Calculated properties

InSeO3F (#11), (010)-oriented surface, thickness t = 10.2 Å by r²SCAN => surface energy 0.40 J/m2
Ga5Al2Sb7 (#1), silicon-on-gallium substitution (SiGa) (site 1 of 3), 1 out of 10 by r²SCAN => lattice constant a 6.166 Å, lattice constant b 7.530 Å, lattice constant c 9.723 Å, mean distance from the doped site to its 4 nearest neighbours 2.638 Å, change in volume per atom 0.782 %
SrAl2Ge2 (Fmmm) by PET-MAD-S 1.6 (machine-learned potential) (remark: doubtful: it relaxed to a cell whose proportions differ from the given one's by over 8%) => bulk modulus 52 GPa
TiTaMo2 (#99), neutral antisite titanium on the molybdenum sublattice (TiMo) (8-fold site), 32-atom supercell, referenced to the pure elements by PBEsol => formation energy 0.16 eV
Ni4CuAl5 (P4/mmm) by HSE12 => calculated band gap 0.00 eV
NaLuSe2 (#166), (11-20)-oriented surface, thickness t = 8.0 Å by sX-LDA => calculated band gap 2.65 eV
Mg3Si2, (100) film, about 8 Å thick, with In for the outermost Mg by PBEsol+D3(BJ) => density of states within about 0.2 eV of the Fermi level 0.347 states/eV per atom
triclinic copper(II) tungstate, nickel-on-tungsten substitution (NiW), 1 out of 4 by r²SCAN (remark: not the ground state) => lattice constant a 4.564 Å, lattice constant b 4.866 Å, lattice constant c 5.676 Å, mean distance from the doped site to its 6 nearest neighbours 1.896 Å, change in volume per atom -6.109 %
ZnBi2O4 (#12) by PBEsol => volume 14.8 Å³/atom
Ba2Ag4BiAs3 (P-4m2), neutral Ag interstitial, 30-atom cell by r2SCAN+SOC => density of states within about 0.4 eV of the Fermi level 0.210 states/eV per atom
CoPt2Pd (#166) by PBEsol => lowest optical phonon at the zone centre (negative if imaginary) 62.51 cm⁻¹
Ag2P2O7 (C2/m), neutral O vacancy (site 2 of 3), 33-atom cell, from the pure elements by PBEsol => formation energy 3.03 eV
K2PdF3Br (#38), (010)-oriented surface, thickness t = 9.9 Å by HSE06 => calculated smallest direct gap 2.863 eV
Sc5Se8 (#12), neutral antisite selenium on the scandium sublattice (SeSc) (site 2 of 3), simulation box of 26 atoms by r²SCAN => density of states within about 0.4 eV of the Fermi level 0.298 states/eV per atom
MoSi7C8 (I-4m2) by HSEsol => density of states within about 0.4 eV of the Fermi level 0.021 states/eV per atom, spin polarisation near the Fermi level 64.95 %, largest spin moment on one atom 1.152 μB
Ti5Mo3Al4N4 (#156), gallium-on-aluminum substitution (GaAl) (site 3 of 4), doped with 8.33% gallium by HSE12s => density of states within about 0.4 eV of the Fermi level 0.415 states/eV per atom
KMnVF6 (#149) by r2SCAN+rVV10 => largest spin moment on one atom 4.410 μB
Nb2O5 (P-1), Ru substituting for Nb, 1 in 8 by HSE06 => lattice constant a 3.818 Å, lattice constant b 3.955 Å, lattice constant c 6.655 Å, mean distance from the doped site to its 6 nearest neighbours 1.947 Å, change in volume per atom -1.036 %
Bi4Si3O12 (I-43d), Be substituting for Si, 1 in 6 by LDA => net spin moment of the cell 0.005 μB, largest spin moment on one atom 0.000 μB
Si4GeSn3 (#25), neutral germanium vacancy (VGe), simulation box of 32 atoms by vdW-DF3-opt1 => density of states within about 0.4 eV of the Fermi level 0.215 states/eV per atom
SrLaRh2N2 (#115), neutral nitrogen self-interstitial (N_i), 24-atom supercell, referenced to the pure elements by PET-OMat-S (machine-learned potential) => formation energy 1.20 eV
Ga2MnWO8 (#65) by PBEsol+DMFT => largest lasting moment of a d shell in the paramagnet 2.967 μB, largest instantaneous moment of a d shell 3.165 μB
La4H3FCl8 (#44) by DD-r2SCANH+SOC => calculated band gap 6.92 eV
Hf4GaN2 (#11) by vdW-DF2 => density of states within about 0.4 eV of the Fermi level 0.356 states/eV per atom
K2PbSnAs2 (#156) by rev-vdW-DF2 (remark: doubtful: it includes the strain energy of another functional's geometry) => formation energy -0.38 eV/atom
Pb7SSe4Te2 (#12), neutral hydrogen at an interstitial site (H_i), simulation box of 42 atoms by AM05 => calculated widest gap near the Fermi level 0.449 eV, calculated gap between filled and empty levels 0.000 eV
YSc2ZrSb2 (#107), (100)-oriented surface, thickness t = 4.2 Å by HSE06 => work function 3.42 eV
In3Ga3SeTe5 (Cm), Hg substituting for Ga (site 2 of 3), 1 in 9 by LDA => calculated widest gap near the Fermi level 0.321 eV, calculated gap between filled and empty levels 0.000 eV
Ga2Al4N3As3 (#156), selenium-on-arsenic substitution (SeAs) (next to 1 Al and 3 Ga), 1 out of 9 by r2SCAN+SOC => density of states within about 0.4 eV of the Fermi level 0.102 states/eV per atom
plutonium (#70), (110)-oriented surface, thickness t = 10.3 Å by r²SCAN => work function 3.41 eV
stannite-type Cu2HgSiTe4 by vdW-DF2 => volume 32.0 Å³/atom
CeRuAsO (#129), (100)-oriented surface, thickness t = 8.1 Å by PBEsol => mean distance to the nearest neighbour 2.303 Å, distance between the film's outermost nuclei 6.272 Å, shortest distance between two atoms 2.195 Å